Simulation summary

[HSE06 hybrid DFT] ordered Zn0.75Cd0.25S0.25Se0.5Te0.25 (space group P1, No. 1) (remark: doubtful: it includes the strain energy of another functional's geometry): energy of mixing from Zn4SSe2Te and Cd4SSe2Te in the I-4 structure = 6.709 meV/atom
[HSE06 hybrid DFT] Zn2Cd2SSe2Te (space group P1) (remark: doubtful: it includes the strain energy of another functional's geometry): energy of mixing from Zn4SSe2Te and Cd4SSe2Te in the I-4 structure = 4.341 meV/atom